DFT results

crystal & symmetry & theory & average net Bader charge per Sc atom [e] & average net Bader charge per Pd atom [e] & average net Bader charge per Ag atom [e] & average net Bader charge per Ga atom [e] \\
\hline
ScPdAgGa & F-43m, No. 216 & r2SCAN & 1.61 & -1.03 & -0.60 & 0.03 \\